Calculated properties

We ran DFT (r2SCAN) on Y2PdS [Cmcm] and found that its perceptual lightness L* is 73, its CIELAB red-green coordinate a* is -2, its yellowness (b*) is 20 and its metric chroma C*ab is 20.
We ran r2SCAN+U on TiTaO₄ [#14] and found that its pressure coefficient of the band gap dE_g/dP is -21.6 meV/GPa, its calculated derivative of the band gap with respect to ln V is 4.88 eV, its calculated volume deformation potential of the minimum direct band gap is 3.97 eV, its d(log moment)/d(log volume) is 0.33 and its incompressibility K is 226 GPa.
We ran DFT (r2SCAN) on YAg₂GaS₄ [#1] and found that its elastic constant C44 is 21.0 GPa, its elastic constant C55 is 14.8 GPa, its elastic constant C66 is 12.2 GPa, its elastic constant C14 is -3.9 GPa, its elastic constant C15 is -5.6 GPa and its elastic constant C16 is 0.0 GPa.
When Mg₂OsH₆ [#225] is calculated with DFT (r2SCAN), the pressure coefficient of the band gap dE_g/dP is 16.7 meV/GPa, the calculated derivative of the band gap with respect to ln V is -1.40 eV, the calculated volume deformation potential of the minimum direct band gap is -1.46 eV and the incompressibility K is 83.8 GPa.
We ran DFT (r2SCAN) on Cu2CdGeSe4 [Pmn21] and found that its elastic constant C44 is 20.2 GPa, its elastic constant C55 is 21.5 GPa and its elastic constant C66 is 23.5 GPa.
When the 119Sn Mössbauer spectrum of Na₄Ce₃SnS₈ [#166] is calculated with DFT (r2SCAN), the chemical isomer shift of tin relative to SnO₂ or CaSnO₃ is 3.99 mm/s, the Sn quadrupole splitting is -0.03 mm/s, the Vzz at the Sn nucleus is 0.35 ×10²¹ V/m² and the η of the EFG at Sn is 0.18.
We ran DFT (r2SCAN) on the 119Sn Mössbauer spectrum of ScNi₆Sn₆ [#191] and found that its site-averaged isomer shift δIS (CaSnO₃ or SnO₂ reference) is 1.73 mm/s.
When AcSc(PO₄)₂ [#164] is calculated with DFT (r2SCAN), the Sc 3d electron count per atom (filled states) is 1.1, the occupied Sc 3d band center relative to the valence band maximum is -3.80 eV, the Ac 6d electron count per atom (filled states) is 1.0, the occupied Ac 6d band center relative to the valence band maximum is -2.96 eV, the Ac 5f electron count per atom (filled states) is 0.4 and the occupied Ac 5f band center relative to the valence band maximum is -2.49 eV.